DFT results

The (110) surface of SiGeO4 in I41md (4.3 Å film) was studied in PBEsol, where its ionization potential equals 8.7 eV. Within HSE06@PBE, the (010) surface of yttrium thallium bromide (YTlBr₄) in Cmmm, #65 (20.9 Å thick) is found to have an ionization potential of 7.0 eV.